First-principles data

According to HSE06 ΔSCF on r2SCAN+rVV10 geometries, a C atom (bonded to H, 2 C and Ir; C-C 1.42 to 1.43 Å, C-Ir 2.27 Å; one of 2 alike) of gaseous (1,3-cyclohexadiene)(methylcyclopentadienyl)iridium (Ir(MeCp)(chd)) (molecule in isolation) (remark: its lab check passed, but lacked some of these elements) has a C 1s XPS binding energy on the vacuum scale with single-line experimental calibration of 290.16 eV and a C 1s core-level shift with respect to C bound to 4 H atoms in gaseous CH4 of -0.68 eV.
At the RPBE ΔSCF on r2SCAN+rVV10 geometries level, a C atom (bonded to 2 C and N) of intact adsorbed aniline on bare (111)-oriented aluminum surface (adsorption density 0.91 nm⁻²) (remark: its lab check passed, but had no case like this) shows a C 1s binding energy (referenced to the Fermi level, calibrated to one measured line) of 285.97 eV.
At the PBEsol ΔSCF on r2SCAN+rVV10 geometries level, a C atom (bonded to 2 H and 2 C; C-C 1.52 to 1.53 Å) of gaseous butylphosphonic acid (BuPO3H2) (molecule in isolation) shows a C 1s XPS binding energy on the vacuum scale with single-line experimental calibration of 290.82 eV and a C 1s core-level shift with respect to C bound to 4 H atoms in gaseous CH4 of -0.02 eV.
At the RPBE ΔSCF on r2SCAN+rVV10 geometries level, a C atom (bonded to H and 2 C, and to Ni of the surface) of intact adsorbed acetylacetone (enol) on clean NiSi(010) slab (Miller indices referred to the Pnma cell with b shortest) (adsorption density 0.89 nm⁻²) (remark: its lab check passed, but had no case like this; the thin slab distorts; the surface is metastable, as it has a lower form) shows a C 1s binding energy (referenced to the Fermi level, calibrated to one measured line) of 284.69 eV.
At the HSE06 ΔSCF on r2SCAN+rVV10 geometries level, a C atom (bonded to 3 C and Mg; one of 2 alike) of gaseous bis(ethylcyclopentadienyl)magnesium (Mg(EtCp)2) (molecule in isolation) (remark: its lab check passed, but lacked some of these elements) shows a C 1s XPS binding energy on the vacuum scale with single-line experimental calibration of 289.86 eV and a C 1s core-level shift with respect to C bound to 4 H atoms in gaseous CH4 of -0.98 eV.
According to r2SCAN ΔSCF on r2SCAN+rVV10 geometries, a C atom (in C3H7ClSi; bonded to 2 H, C and Si) of reacted Si(nPr)Cl3 (split into C3H7ClSi (on O and Ru) and 2 × Cl (on Ru)) on Ru(0001) slab with an ordered (2×2) overlayer of O adatoms in threefold hcp positions (¼ monolayer) (adsorption density 0.99 nm⁻²) (remark: its lab check passed, but had no case like this; other products may be lower) has a C 1s binding energy (referenced to the Fermi level, calibrated to one measured line) of 283.63 eV.
According to r2SCAN ΔSCF on r2SCAN+rVV10 geometries, a C atom (in C4H10Ga; bonded to 3 H and C; one of 2 alike) of the adsorbed product of the step N-H* + GaEt3 → N-GaEt2* + C2H6 on (0001)-oriented β-Si3N4 with surface concentrations of 6.0 × 10¹⁴ NH2/cm² and 6.0 × 10¹⁴ NH/cm² (adsorption density 0.67 nm⁻²) (remark: its lab check passed, but had no case like this; the product may have lower forms) has an EB(C 1s) (adsorbate-free surface E_vac = 0, calibrated to one experimental line) of 288.65 eV.
According to r2SCAN ΔSCF on r2SCAN+rVV10 geometries, a C atom (bonded to 3 H and C; one of 4 alike) of intact adsorbed SiH3(NiPr2) on Al2O3(0001) (α phase, clean surface) (adsorption density 0.73 nm⁻²) (remark: its lab check passed, but had no case like this; at best metastable, as a reacted form is lower) has an EB(C 1s) (adsorbate-free surface E_vac = 0, calibrated to one experimental line) of 289.82 eV.
At the PBEsol ΔSCF on r2SCAN+rVV10 geometries level, a C atom (bonded to 2 C and F, and to Si of the surface) of intact adsorbed hexafluorobutadiene on bare (001) surface of C54-TiSi2 (adsorption density 0.64 nm⁻²) (remark: its lab check passed, but had no case like this; the thin slab distorts; the surface is metastable, as it has a lower form; at best metastable, as a reacted form is lower) shows a C 1s binding energy (referenced to the Fermi level, calibrated to one measured line) of 286.08 eV.
At the HSE06 ΔSCF on r2SCAN+rVV10 geometries level, a C atom (bonded to 3 H and N; one of 6 alike) of intact adsorbed ZrCp(NMe2)3 on amorphous HfO2 with a surface OH density of 6.7 nm⁻² (adsorption density 0.84 nm⁻²) (remark: its lab check passed, but had no case like this; one small patch, and a learned potential made the glass; a bond of the surface opens) shows an EB(C 1s) (adsorbate-free surface E_vac = 0, calibrated to one experimental line) of 290.07 eV.
At the PBEsol ΔSCF on r2SCAN+rVV10 geometries level, a C atom (bonded to 3 H and C; the 3rd highest in binding energy of 3 such; one of 2 alike) of gaseous di-sec-butylamine (HNsBu2) (molecule in isolation) shows a C 1s XPS binding energy on the vacuum scale with single-line experimental calibration of 290.13 eV and a C 1s core-level shift with respect to C bound to 4 H atoms in gaseous CH4 of -0.71 eV.
According to PBEsol ΔSCF on r2SCAN+rVV10 geometries, a C atom (in C10H23MoN3; bonded to 3 H and C; one of 6 alike) of the adsorbed product of the step O-Mo(NtBu)2(NMe2)* + O → O-Mo(NtBu)2(NMeCH2)* + OH (earlier: Mo(NtBu)2(NMe2)2 binds at O-H and loses NMe2 as HNMe2) on OH-terminated α-cristobalite SiO2(101) bearing 4.9 single Si–OH groups per square nanometer (adsorption density 0.61 nm⁻²) (remark: its lab check passed, but had no case like this; the product may have lower forms) has an EB(C 1s) (adsorbate-free surface E_vac = 0, calibrated to one experimental line) of 289.93 eV.
According to RPBE ΔSCF on r2SCAN+rVV10 geometries, a C atom (in C5O5W; bonded to O and W, and to Cu of the surface; one of 2 alike) of reacted W(CO)6 (split into C5O5W (on Cu) and CO (on Cu)) on bare (111)-oriented copper surface (adsorption density 1.14 nm⁻²) (remark: its lab check passed, but had no case like this; other products may be lower) has a C 1s binding energy (referenced to the Fermi level, calibrated to one measured line) of 285.83 eV.
According to RPBE ΔSCF on r2SCAN+rVV10 geometries, a C atom (in C8H13Pt; bonded to H and 2 C, and to 2 Mo of the surface) of the adsorbed product of the step Pt(MeCp)Me3 → Pt(MeCp)Me2* + Me* on bare Mo(110) (coverage 0.89 per nm²) (remark: its lab check passed, but had no case like this; the product may have lower forms) has a C 1s binding energy (referenced to the Fermi level, calibrated to one measured line) of 284.19 eV.
At the r2SCAN ΔSCF on r2SCAN+rVV10 geometries level, a C atom (bonded to H and 2 C, and to Ru of the surface; one of 2 alike) of intact adsorbed (2,4-dimethylpentadienyl)(ethylcyclopentadienyl)ruthenium on clean (110)-oriented RuAl surface (adsorption density 1.00 nm⁻²) (remark: its lab check passed, but had no case like this; partly dissociated, with a bond stretched by over 18%) shows a C 1s binding energy (referenced to the Fermi level, calibrated to one measured line) of 284.17 eV.
At the HSE06 ΔSCF on r2SCAN+rVV10 geometries level, a C atom (bonded to 3 H and Al) of gaseous methylaluminium (AlMe) (molecule in isolation) (remark: its lab check passed, but lacked some of these elements) shows a C 1s XPS binding energy on the vacuum scale with single-line experimental calibration of 289.37 eV and a C 1s core-level shift with respect to C bound to 4 H atoms in gaseous CH4 of -1.47 eV.
According to r2SCAN ΔSCF on r2SCAN+rVV10 geometries, a C atom (bonded to H and 2 C, and to Co of the surface) of intact adsorbed hexafluoroacetylacetone (enol) on bare CoSi2(111), ending in a Si-Co-Si trilayer (coverage 0.91 per nm²) (remark: its lab check passed, but had no case like this) has a C 1s binding energy (referenced to the Fermi level, calibrated to one measured line) of 284.28 eV.
According to r2SCAN ΔSCF on r2SCAN+rVV10 geometries, a C atom (bonded to 3 H and Al; C-Al 1.97 Å) of intact adsorbed AlMe3 on amorphous InGaZnO4 with a surface OH density of 6.9 nm⁻² (adsorption density 0.86 nm⁻²) (remark: its lab check passed, but had no case like this; one small patch, and a learned potential made the glass; the surface is metastable, as it has a lower form; at best metastable, as a reacted form is lower) has an EB(C 1s) (adsorbate-free surface E_vac = 0, calibrated to one experimental line) of 287.68 eV.
According to HSE06 ΔSCF on r2SCAN+rVV10 geometries, a C atom (bonded to 3 H and C; C-C 1.53 Å; the highest in binding energy of 3 such) of gaseous N,N'-di-tert-butylacetamidine (HtBu-amd) (molecule in isolation) has a C 1s XPS binding energy on the vacuum scale with single-line experimental calibration of 290.42 eV and a C 1s core-level shift with respect to C bound to 4 H atoms in gaseous CH4 of -0.42 eV.
According to r2SCAN ΔSCF on r2SCAN+rVV10 geometries, a C atom (in CF2; bonded to 2 F, and to Si and Ge of the surface) of reacted CF2 (inserted into a surface Ge-Si bond) on H:Si0.5Ge0.5(100)-(2×1) with both atoms of every dimer singly H-terminated (adsorption density 0.82 nm⁻²) (remark: one random arrangement of the alloy; other products may be lower) has an EB(C 1s) (adsorbate-free surface E_vac = 0, calibrated to one experimental line) of 292.12 eV.
At the RPBE ΔSCF on r2SCAN+rVV10 geometries level, a C atom (bonded to 2 F and C, and to Ir of the surface) of intact adsorbed hexafluorobutadiene on Ir(111), with a quarter layer of O in fcc hollows (2×2) (coverage 0.98 per nm²) (remark: its lab check passed, but had no case like this; at best metastable, as a reacted form is lower; a bond of the surface opens) shows a C 1s binding energy (referenced to the Fermi level, calibrated to one measured line) of 287.57 eV.
At the HSE06 ΔSCF on r2SCAN+rVV10 geometries level, a C atom (bonded to H, 2 C and La; C-C 1.41 Å, C-La 2.83 Å; one of 6 alike) of gaseous tris(isopropylcyclopentadienyl)lanthanum (La(iPrCp)3) (molecule in isolation) (remark: its lab check passed, but lacked some of these elements) shows a C 1s XPS binding energy on the vacuum scale with single-line experimental calibration of 289.34 eV and a C 1s core-level shift with respect to C bound to 4 H atoms in gaseous CH4 of -1.50 eV.
According to HSE06 ΔSCF on r2SCAN+rVV10 geometries, a C atom (bonded to H, 2 C and Sn) of gaseous tris(dimethylamido)(isopropyl)tin (Sn(iPr)(NMe2)3) (molecule in isolation) has a C 1s XPS binding energy on the vacuum scale with single-line experimental calibration of 290.03 eV and a C 1s core-level shift with respect to C bound to 4 H atoms in gaseous CH4 of -0.81 eV.
At the HSE06 ΔSCF on r2SCAN+rVV10 geometries level, a C atom (in C3H9Si; bonded to 3 H and Si; one of 2 alike) of the adsorbed product of the step SiMe3(NMe2) → SiMe3* + NMe2* on clean (10-10)-oriented AlN surface (adsorption density 1.08 nm⁻²) (remark: its lab check passed, but had no case like this; the product may have lower forms) shows an EB(C 1s) (adsorbate-free surface E_vac = 0, calibrated to one experimental line) of 288.68 eV.
According to RPBE ΔSCF on r2SCAN+rVV10 geometries, a C atom (bonded to H and 2 C, and to Ni of the surface) of intact adsorbed MgCp2 on clean (110)-oriented NiAl surface (adsorption density 1.08 nm⁻²) (remark: its lab check passed, but had no case like this; partly dissociated, with a bond stretched by over 18%) has a C 1s binding energy (referenced to the Fermi level, calibrated to one measured line) of 284.04 eV.
According to PBEsol ΔSCF on r2SCAN+rVV10 geometries, a C atom (bonded to 2 H, N and C; C-N 1.46 Å, C-C 1.54 Å) of gaseous bis(1-dimethylamino-2-methyl-2-propoxo)germanium (Ge(dmamp)2) (molecule in isolation) has a C 1s XPS binding energy on the vacuum scale with single-line experimental calibration of 290.73 eV and a C 1s core-level shift with respect to C bound to 4 H atoms in gaseous CH4 of -0.11 eV.
According to HSE06 ΔSCF on r2SCAN+rVV10 geometries, a C atom (in C6H10; bonded to 3 H and C; one of 2 alike) of reacted 3-hexyne (inserted into a surface Si-Si bond) on Si(100)-(2×1), with one OH and one H on each dimer, and every OH on the same side of the row (coverage 0.85 per nm²) (remark: other products may be lower) has an EB(C 1s) (adsorbate-free surface E_vac = 0, calibrated to one experimental line) of 289.43 eV.
At the PBEsol ΔSCF on r2SCAN+rVV10 geometries level, a C atom (bonded to 2 H and 2 C; one of 2 alike) of gaseous 3-hexyne (isolated molecule) shows a C 1s XPS binding energy on the vacuum scale with single-line experimental calibration of 291.29 eV and a C 1s core-level shift with respect to C bound to 4 H atoms in gaseous CH4 of 0.45 eV.
At the r2SCAN ΔSCF on r2SCAN+rVV10 geometries level, a C atom (in C5HF6O2; bonded to O and 2 C, and to O of the surface) of reacted hexafluoroacetylacetone (enol) (split into C5HF6O2 (on Ga and O) and H (on O)) on adsorbate-free β-Ga2O3(010) (adsorption density 0.73 nm⁻²) (remark: its lab check passed, but had no case like this; the surface is metastable, as it has a lower form; other products may be lower) shows an EB(C 1s) (adsorbate-free surface E_vac = 0, calibrated to one experimental line) of 294.20 eV.
According to r2SCAN ΔSCF on r2SCAN+rVV10 geometries, a C atom (bonded to H and 2 C; C-C 1.39 Å; the higher in binding energy of 2 such; one of 2 alike) of gaseous aniline (molecule in isolation) has a C 1s XPS binding energy on the vacuum scale with single-line experimental calibration of 290.07 eV, a C 1s core-level shift with respect to C bound to 4 H atoms in gaseous CH4 of -0.77 eV, a C 1s XPS shift due to initial-state effects, relative to C with 4 bonded H neighbors in CH4 vapor of 0.58 eV and a core-hole screening part of the C 1s CLS relative to C coordinated to 4 H in an isolated CH4 molecule of -1.35 eV.
According to PBEsol ΔSCF on r2SCAN+rVV10 geometries, a C atom (in C8H22MoN4; bonded to 2 H and N, and to W of the surface) of reacted Mo(NMe2)4 (split into C8H22MoN4 (on W) and 2 × H (on W)) on bare (110)-oriented tungsten surface (adsorption density 0.88 nm⁻²) (remark: its lab check passed, but had no case like this; other products may be lower) has a C 1s binding energy (referenced to the Fermi level, calibrated to one measured line) of 283.90 eV.
At the RPBE ΔSCF on r2SCAN+rVV10 geometries level, a C atom (bonded to O and 2 C) of gaseous phenol (molecule in isolation) shows a C 1s XPS binding energy on the vacuum scale with single-line experimental calibration of 291.90 eV and a C 1s core-level shift with respect to C bound to 4 H atoms in gaseous CH4 of 1.06 eV.